the (0001) Ba3In2Te4 surface (space group P-3m1, No. 164) was studied in r2SCAN+rVV10, where its IP equals 4.87 eV.